Calculated properties

Crystal; Space group; System; Method; Static dielectric constant
WS2; P6_3/mmc; uniaxial strain ∥ [1-100]: -1.5%; PBE+D3(BJ); 11.6